DFT results

According to PBEsol, Nb2In7C (P-3m1) (wavelength: 633, thickness: 10) has a mean absorption of a small sphere in water from 400 to 700 nm of 7.6 μm² per μm³, a mean absorption of a small sphere in water from 700 to 1350 nm of 1.6 μm² per μm³ and a mean ε2 of the transitions between bands from 800 to 2500 nm of 101.5. At the r²SCAN+rVV10 level, LiIr2Zn2 (R-3m) (wavelength: 517, thickness: 10) shows a mean absorption of a small sphere in water from 400 to 700 nm of 10.3 μm² per μm³, a mean absorption of a small sphere in water from 700 to 1350 nm of 5.0 μm² per μm³ and a mean ε2 of the transitions between bands from 800 to 2500 nm of 20.6. At the PBEsol level, Pt8Si (Cmmm) (wavelength: 633, thickness: 10) shows a mean absorption of a small sphere in water from 400 to 700 nm of 15.3 μm² per μm³, a mean absorption of a small sphere in water from 700 to 1350 nm of 3.0 μm² per μm³ and a mean ε2 of the transitions between bands from 800 to 2500 nm of 51.2. At the PBEsol level, SrRu2Sn2 (I4/mmm) (wavelength: 633, thickness: 10) shows a mean absorption of a small sphere in water from 400 to 700 nm of 17.6 μm² per μm³, a mean absorption of a small sphere in water from 700 to 1350 nm of 6.7 μm² per μm³ and a mean ε2 of the transitions between bands from 800 to 2500 nm of 27.9.